Simulation summary

DFT (PBE) gives CsCl-type RhIn in Pm-3m (remark: without LO-TO splitting) a maximum zone-center phonon frequency (no LO-TO splitting) of 165 cm⁻¹.
r²SCAN+SOC predicts that hexagonal LaGa2 in P6/mmm, no. 191 has a mean density of states in a window of roughly ±0.2 eV centred on E_F of 0.461 states/eV per atom and a mean Fermi velocity ⟨v_F⟩ of 5.172 10⁵ m/s.
mBJ gives zinc-blende BeTe (+2% [111] uniaxial strain, lateral dimensions fixed) a hole effective mass m_h* harmonically averaged over directions of 0.331 mₑ.
DFT (PBEsol) gives rhombohedral InAlNSb in R3m, no. 160 an electrical resistivity at 300 K of 42.1 μΩ cm.